Calculated properties

## gas-phase silylation TaCp(CO)4 + SiH4 → Ta(SiH3)(CO)4 + CpH
ωB97X-D3(BJ) results
newly formed H–C bond distance in product 2: 1.11 Å
MBO of the newly formed H–C bond in product 2: 0.92

## transition state for the gas-phase protolysis reaction Ga(CH3)2F + HF → Ga(CH3)F2 + CH4, on the singlet potential energy surface
ωB97X-D3(BJ) results
length of the forming H–C bond: 1.45 Å
Mayer bond order between the bond-forming H and C atoms: 0.40